PBEsol on HSE06 geometries gives the point defect Ge_Mg in magnesium oxide (charge +1, spin 1/2, about Oh symmetry, nucleus: Mg with 6 O at 2.07 to 2.13 Å, 3.01 Å from the atom with the most spin, mean of 12 alike) (remark: this charge is never the stable one) a magnesium-25 quadrupole coupling constant eQV_zz/h of -1.19 MHz and a Voronoi spin population of the atom of 0.000 electrons.